Computed values

With r2SCAN, we obtain for Nb<sub>2</sub>C (space group No. 164) (anion: C) a ΔE<sub>hydrolysis</sub> (to CH<sub>4</sub>) of -1.38 eV per H₂O.
Calculations on Hf<sub>3</sub>AlC (space group No. 63) (anion: C) with r2SCAN yield a ΔE<sub>hydrolysis</sub> (to CH<sub>4</sub>) of -2.37 eV per H₂O.